PaMnNaSe4 (Imma, no. 74) by hybrid DFT (HSE06) => calculated bandgap 2.01 eV
Lu2CdSe4 (Fd-3m) by hybrid DFT (HSE06) => calculated bandgap 1.51 eV